First-principles data

## BaLi2Te2 [P-3m1, No. 164]
r²SCAN+rVV10 results
density: 4.33 g/cm³
energy above competing phases: 18 meV/atom
cohesive energy: 3.62 eV/atom

## BaGa2Se5Sr [Pbca, No. 61]
DFT (r2SCAN) results
volume: 28.4 Å³/atom

## BiRhRuO6 [P312]
r²SCAN+rVV10 results
density: 7.61 g/cm³
energy above competing phases: 52 meV/atom
cohesive energy: 4.69 eV/atom
states at Fermi level: 0.49 per eV per atom

## CsNiO2 [C2/m]
DFT (r2SCAN) results
remark: the magnetic order is undecided
largest atomic moment: 0.67 μB
magnetisation: 0.00 T
lead of parallel spins over the best other order: -1 meV per magnetic atom

## Zn2O(CN2) [Pmn21]
r²SCAN+rVV10 results
volume: 11.8 Å³/atom

## NiO3Pd2 [C2/c, No. 15]
r²SCAN+U results
volume: 11.8 Å³/atom

## As2Ga3GeNi6 [Pmn21, No. 31]
DFT (r2SCAN) results
shear modulus: 62 GPa

## Bi2GeMg [R-3m, No. 166]
r²SCAN+rVV10 results
volume: 29.3 Å³/atom

## Cu4O5Pt [C2/m, No. 12]
r²SCAN+U+rVV10 results
bulk modulus: 151 GPa

## Be23N22Si5 [Pmm2, No. 25]
diffusion Monte Carlo on cohesion (with LDA's fixed nodes, against r²SCAN) results
correction by diffusion Monte Carlo to the cohesive energy: -0.17 eV per atom

## KNaO4Ru [Pnna, No. 52]
DFT (r2SCAN) results
remark: the crystal is unstable
energy to give off O2: 1.50 eV per molecule

## LaCu2InO5 [P1]
DFT (r2SCAN) results
calculated band gap: 0.44 eV